- densified amorphous SiO2 network, one Ar atom: transition-state theory on r2SCAN on r2SCAN+rVV10 geometries (remark: not checked against measurements; the glass is a bond-switching model; uncertain by an order of magnitude or more; a real film may be far more permeable) log10 of the permeability in mol/(m s Pa) (dilute gas, 25 °C, median over 5 cells) -56.6, log10 of the permeability in mol/(m s Pa) (dilute gas, 200 °C, median over 5 cells) -41.0, log10 of the permeability in mol/(m s Pa) (dilute gas, 400 °C, median over 5 cells) -33.1, log10 of the permeability in mol/(m s Pa) (dilute gas, 900 °C, median over 5 cells) -25.0
- methyl-terminated OSG (SiCOH) with Me/Si ≈ 0.67 (Si27C18O45H54 cell), one N2 molecule, at one supercell's bottleneck, with a closest N–H contact of 2.45 Å and its centre 1.8 Å from the nearest atom of the empty host: transition-state theory on r2SCAN+rVV10 (remark: not checked against measurements; the glass is a bond-switching model; the gas only turns or shifts at the saddle; the top is approximate, as no saddle converged; uncertain by an order of magnitude or more; a real film may be far more permeable) log10 of the permeability in mol/(m s Pa) (that cell's, dilute gas, 25 °C) -17.6, log10 of the permeability in mol/(m s Pa) (that cell's, dilute gas, 200 °C) -16.4, log10 of the permeability in mol/(m s Pa) (that cell's, dilute gas, 400 °C) -15.7